| Compound | Space group | Case | Theory | Remark | Result |
|---|---|---|---|---|---|
| CaFeP₂Ru | I4̄m2 | - | v2-sregTM | - | D(E) averaged from about 0.4 eV below to about 0.4 eV above EF 0.411 states/eV per atom |
| Hf8C4N | R-3m | - | HSE06 | doubtful: the average over energy may be far from the value at the Fermi level itself, and can even change the other way | D(E) averaged from about 0.4 eV below to about 0.4 eV above EF 0.266 states/eV per atom |
| GeMnPt | P6̄m2 | (112̄0) surface plane, slab thickness = 10.6 Å | LDA | - | D(E) averaged from about 0.2 eV below to about 0.2 eV above EF 0.609 states/eV per atom; spin polarization near EF -27.84 %; maximum spin magnetic moment on a single atom 3.438 μB |
| Co₂KSe₂ | I4/mmm | - | PBEsol | - | V/N 18.8 Å3/atom |
| Cr₃V₈W | C2/m | - | PBEsol | - | calculated band-gap energy 0.00 eV |
| F₆PdZn | R3̄ | (112̄0) surface plane, slab thickness = 12.5 Å | r2SCAN | - | calculated band-gap energy 1.08 eV |
| barium titanate | C2/c | (001) surface plane, slab thickness = 11.9 Å | r2SCAN+D3(BJ)-ATM | - | specific surface energy 0.70 J/m2 |
| LaCoAl | P21/c | - | r2SCAN | - | unit cell dimension a 6.117 Å; lattice constant b 6.096 Å; cell length c 8.738 Å; volumetric mass density 5.910 g/cm^3; mean distance to the closest neighbouring atom 2.397 Å; lattice angle β of the conventional cell 129.2 deg |
| AgAuCaIn | F4̄3m | (110) surface plane, slab thickness = 9.8 Å | LDA | doubtful | D(E) averaged from about 0.2 eV below to about 0.2 eV above EF 0.518 states/eV per atom |
| BiCaI₆K | P312 | (112̄0) surface plane, slab thickness = 7.9 Å | HSE06 | - | electron affinity (EA) 3.83 eV |
| ordered Hg₀.₅Zn₀.₅O | I4̄2d | (110) surface plane, slab thickness = 5.3 Å | r2SCAN | - | ionization energy 6.30 eV |
| RuTi₄ | R3̄m | - | HSE06 | - | D(E) averaged from about 0.2 eV below to about 0.2 eV above EF 0.500 states/eV per atom |
| LuScCF2 | C2/m | - | HSE06 | - | calculated band-gap energy 1.78 eV |
| TiWMo2Se4Te4 | Cm | - | vdW-DF | - | calculated band-gap energy 0.00 eV |
| tritin tetroxide | P2₁/c | substitutional molybdenum impurity at the tin site (3-fold site), site fraction 1/12 | r2SCAN | - | net magnetic moment of the simulation cell (spin only) 2 μB; maximum spin magnetic moment on a single atom 1.360 μB |
| TaSnPt2Se8 | Pm | - | r2SCAN | - | D(E) averaged from about 0.4 eV below to about 0.4 eV above EF 0.244 states/eV per atom |